First-principles data

crystal, symmetry, system, functional, remark, E_surf [J m⁻²]
SnAg₂Sc₂S₆, "C2/m, no. 12", "(0 1 0) surface plane, 16.7 Å thin film", r2SCAN meta-GGA, -, 0.8
Mo₃ZrC₂N₂, "C2/m, no. 12", "(0 1 0) surface plane, 7.4 Å thin film", PET-OMat-S (machine-learned potential), -, 2.1
TaRhO₄, "P2/c, no. 13", "(0 0 1) surface plane, 10.2 Å thin film", BEEF-vdW, doubtful: it includes the strain energy of another functional's geometry, 1.6
Al₆Cu₂RuW, "Amm2, no. 38", "(0 1 0) surface plane, 8.5 Å thin film", HISS+SOC, doubtful: it includes the strain energy of another functional's geometry, 1.5
Bi₂Mn₂Ba, "I4/mmm, no. 139", "(1 0 0) surface plane, 9.1 Å thin film", r2SCAN meta-GGA, not the ground state; doubtful: it includes the strain energy of another functional's geometry, 0.7
CoCu8, I4/mmm, "(100) surface, 11.3 Å film", r2SCAN meta-GGA, -, 1.9
In₂NiPt₃La₂, "P3m1, no. 156", "(11-20) surface plane, 6.9 Å thin film", HISS, doubtful: it includes the strain energy of another functional's geometry, 1.2
HfBa₂S₂Se₂, "I4/mmm, no. 139", "(0 0 1) surface plane, 16.2 Å thin film", r²SCAN+rVV10, -, 0.4
In₂AuBa₈, "C2/m, no. 12", "(0 0 1) surface plane, 7.6 Å thin film", PET-MAD-S 1.6 (machine-learned potential), -, 0.5
CuZr₆As₂, "P-62m, no. 189", "(10-10) surface plane, 12.8 Å thin film", HSE06 hybrid DFT, doubtful: it includes the strain energy of another functional's geometry, 1.7
Cu₄Au₅Ge, "P4/mmm, no. 123", "(1 0 1) surface plane, 6.1 Å thin film", vdW-DF, doubtful: it includes the strain energy of another functional's geometry, 1.0
Sc2CSe, R3m, "(11-20) surface, 5.6 Å film", PET-OMat-S (machine-learned potential), -, 0.7